CaAl₂Bi₂ [No. 166] by LDA => V/N 28.9 Å^3/atom